Calculated properties

Q: What does transition-state theory on optB88-vdW//r2SCAN+rVV10 (no better than guessing on published processes) give for the initial uptake of MoCl5 with no inhibitor on bare Mo(110) versus hydroxylated rutile SnO2(110), with 4.7 terminal OH and 4.7 bridging OH per nm² (10 Pa precursor partial pressure) (remark: r2SCAN+rVV10 missed its lab check on sticking probabilities; first steps on ideal surfaces, not a film's selectivity; this approach missed its lab check on selectivity; uptake on Mo(110) may be too high)?
A: The decadic logarithm of the uptake rate ratio r(Mo(110))/r(SnO<sub>2</sub>) at 250 °C is 0.0, the decadic logarithm of the uptake rate ratio r(Mo(110))/r(SnO<sub>2</sub>) at 400 °C is 0.0 and the decadic logarithm of the uptake rate ratio r(Mo(110))/r(SnO<sub>2</sub>) at 550 °C is 0.0.